First-principles data

LDA predicts that Zn2SSe (Cm) has a CBM effective mass of 0.13 m_0.

GGA-PBEsol predicts that Sr2AuSbO6 (C2/m) (remark: doubtful: two programs disagree under PBEsol) has a CBM effective mass of 3.65 m_0.